Calculated properties

compound & space group & theory & result \\
\hline
Cr3Fe & Cmmm & r2SCAN & resistivity times mean free path along worst axis 44.1 ×10⁻¹⁶ Ω m² \\
Ra3Cm2MoO9 & P-3m1 & r²SCAN shifted to the HSE06 gap & calculated onset above band gap 0.05 eV; onset of direct absorption at 10 per μm 2.71 eV; direct absorption at 589 nm 0.00 per μm; efficiency of an ideal solar cell 0.5 μm thick by direct absorption 10.9 % \\
Na4U3ZrN8 & R-3m & r2SCAN & nearest neighbours (U–N) 2.24 Å; nearest neighbours (Zr–N) 2.26 Å; nearest neighbours (Na–N) 2.65 Å \\
C13H11Cl2N & P-1 & r²SCAN+rVV10 & mean Bader charge (C) 0.10 e; mean Bader charge (H) 0.04 e; mean Bader charge (N) -1.29 e; mean Bader charge (Cl) -0.24 e \\
La2AuGa & P21/m & r2SCAN & interband ε2 (3 eV) 5.6; interband ε2 (5 eV) 9.2 \\
La3Ni3Ge2 & Cmcm & r2SCAN & states at the Fermi level per eV per atom of its element (La 5d) 0.58; states at the Fermi level per eV per atom of its element (La 4f) 0.075; states at the Fermi level per eV per atom of its element (Ni 3d) 0.51; states at the Fermi level per eV per atom of its element (Ge 4s) 0.019; states at the Fermi level per eV per atom of its element (Ge 4p) 0.46 \\
LiGaCr4S8 & F-43m & r2SCAN & calculated least direct gap 1.54 eV \\
Nd2(CN2)3 & C2/m & r2SCAN & distance to the next valence band 0.37 eV \\
Sr2AgAl7 & P4mm & r2SCAN & electrons per atom (filled shells, Ag 4d) 9.8; band centre from the Fermi level (filled shells, Ag 4d) -5.54 eV; electrons per atom (filled shells, Al 3p) 2.4; band centre from the Fermi level (filled shells, Al 3p) -2.90 eV \\
TiFe2Ni & P4/mmm & r2SCAN & electrons per atom (filled shells, Ti 3d) 3.0; band centre from the Fermi level (filled shells, Ti 3d) -2.44 eV; electrons per atom (filled shells, Fe 3d) 6.8; band centre from the Fermi level (filled shells, Fe 3d) -2.56 eV; electrons per atom (filled shells, Ni 3d) 8.8; band centre from the Fermi level (filled shells, Ni 3d) -2.35 eV \\
Y6AlTe3Se2 & C2/m & r²SCAN+rVV10 & electrons per atom (filled shells, Te 5p) 4.5; band centre from the Fermi level (filled shells, Te 5p) -4.20 eV; electrons per atom (filled shells, Se 4p) 4.6; band centre from the Fermi level (filled shells, Se 4p) -5.15 eV \\
Fr2NaEuBr6 & Fm-3m & r²SCAN+rVV10 & energy above hull 0.0 meV/atom; density 5.00 g/cm³; formation energy with spin-orbit coupling -1.951 eV/atom \\
Ba3In9Bi2 & Immm & r2SCAN & shear modulus 15.8 GPa; Young's modulus 41.6 GPa; Poisson ratio 0.32; density 7.00 g/cm³; hydrostatic bulk modulus 37.7 GPa; universal anisotropy index 0.41 \\
Na2AlCrO4 & P2/m & r²SCAN+U & net moment 0.00 μB/atom \\
cubic BaPbO3 & - & r2SCAN & states at the Fermi level 0.096 per eV per atom \\
Rh4SnSb3 & Pm & r2SCAN & colour CIELAB (L*) 77; colour CIELAB (a*) 0.00; colour CIELAB (b*) 5; colour CIELAB (C*) 5 \\
La3Ru2B2N3 & I4/mmm & r2SCAN & colour CIELAB (L*) 71; colour CIELAB (a*) 7; colour CIELAB (b*) 9; colour CIELAB (C*) 12 \\
BaSr4Nb5O15 & P4/mmm & r2SCAN & wavelength (dip in reflectance) 510 nm; reflectance (dip in reflectance) 0.0 % \\
TiSnO4 & I41md & r2SCAN & electrons per atom (filled shells, O 2p) 5.0; band centre from the valence band top (filled shells, O 2p) -2.60 eV \\
ZrFeSi & P4/nmm & r2SCAN & energy of formation -0.70 eV/atom \\
LaScZn2Al2 & P-3m1 & r2SCAN & interband ε2 (3 eV) 14; interband ε2 (5 eV) 9.2 \\
Sr4CoFeO8 & Cmmm & r²SCAN+U & bulk over shear modulus 1.73; longitudinal sound speed 6.33 km/s; transverse sound speed 3.62 km/s; mean sound speed 4.02 km/s; Debye temperature 507 K; minimum lattice thermal conductivity 1.4 W/(m K) \\
RbV3Cl12 & P-3 & r²SCAN+U+rVV10 & magnetisation 0.093 T; spin polarisation at Fermi level 100 % \\
CsAgZrSe2S & P21/m & r²SCAN+rVV10 & hole mass (along b) 0.37 m_e; hole mass (along [101]) 1.2 m_e; hole mass (at 5° from [10−1]) 13 m_e \\
CrSO4 & Cmcm & r²SCAN+U shifted to the HSE06 gap & refractive index at long wavelengths 1.70; electronic permittivity 2.87; refractive index at 589 nm 1.72; birefringence at long wavelengths 0.029; birefringence at 589 nm 0.032; Abbe number 29 \\
C20H14F4O4 & P-1 & r²SCAN with spin–orbit coupling & r2SCAN gap with the coupling 2.19 eV \\
HgMn5Br12 & C2/m & r²SCAN+U+rVV10 & sizes of spin moments (with spin-orbit coupling, Mn) 4.57 μB; net spin moment (with spin-orbit coupling) 5.00 μB per formula unit \\
RbNiCrCl6 & P312 & r²SCAN+U+rVV10 & nearest neighbours (Cr–Cl) 2.36 Å; nearest neighbours (Ni–Cl) 2.41 Å; nearest neighbours (Rb–Cl) 3.23 Å \\
YCuGe & P63/mmc & r2SCAN & electrons per atom (filled shells, Y 4d) 2.0; band centre from the Fermi level (filled shells, Y 4d) -2.81 eV; electrons per atom (filled shells, Cu 3d) 9.7; band centre from the Fermi level (filled shells, Cu 3d) -3.57 eV; electrons per atom (filled shells, Ge 4s) 1.4; band centre from the Fermi level (filled shells, Ge 4s) -9.11 eV \\
BaCa2Mg2Ga2 & R-3m & r2SCAN & interband ε2 (3 eV) 13; interband ε2 (5 eV) 3.7 \\
AgMnTaS4 & Imma & r2SCAN & volume 20.5 Å³/atom \\
Ba3Rh2Ga9 & Immm & r2SCAN & resistivity times mean free path along worst axis 57.7 ×10⁻¹⁶ Ω m² \\